{"compound": "a-In-Ga-O (cation ratio In:Ga = 1:5)", "system": "Ga atom (bonded to 4 O at 1.83 to 1.89 Å), defect-free, quenched sample 6", "method": "r2SCAN with semicore states", "remark": "such values missed their lab check; a learned potential made the glass", "⁷¹Ga quadrupolar coupling constant C_Q [MHz]": -17.6}
{"compound": "a-Ga-Zn-O (cation ratio Ga:Zn = 2:1)", "system": "Ga atom (bonded to 5 O; to 4 O without the defect; 2.43 Å from the defect) at interstitial H (charge -1; as a hydroxyl; nearest metals Ga at 2.4 Å, Zn at 2.7 Å, Ga at 2.8 Å, Ga at 3.0 Å and Ga at 3.0 Å)", "method": "HSE06 on r2SCAN geometries", "remark": "such values missed their lab check; a learned potential made the glass; metals trap two of the electrons", "⁷¹Ga quadrupolar coupling constant C_Q [MHz]": 16.0}
{"compound": "a-Ga-Zn-O (cation ratio Ga:Zn = 5:1)", "system": "Ga atom (bonded to 5 O; 3.26 Å from the defect) at interstitial H (charge -1; as H on metal; nearest metals Ga at 1.7 Å, Ga at 1.9 Å, Ga at 2.7 Å, Ga at 3.3 Å and Ga at 3.4 Å)", "method": "LAK on r2SCAN geometries", "remark": "such values missed their lab check; a learned potential made the glass; usually not the lowest form at this charge", "⁷¹Ga quadrupolar coupling constant C_Q [MHz]": -9.1}
{"compound": "amorphous indium gallium zinc oxide with an atomic ratio of In:Ga:Zn = 1:4:1", "system": "Ga atom (neighbours O at 1.86, 1.88, 1.94 and 2.17 Å; H at 1.64 Å; nearest metal Ga at 3.00 Å; 1.64 Å from the defect) at an O vacancy holding one H (charge -1; as H on metal; the missing O was bonded to 1 In and 2 Ga; nearest metals In at 1.8 Å, Ga at 1.8 Å, Ga at 2.4 Å, Ga at 3.2 Å and Ga at 3.3 Å)", "method": "HSE06 on r2SCAN geometries", "remark": "such values missed their lab check; a learned potential made the glass; metals trap two of the electrons, and in HSE06 such forms are almost never as stable as charge +1", "⁷¹Ga quadrupolar coupling constant C_Q [MHz]": -16.4, "quadrupolar asymmetry": 0.78}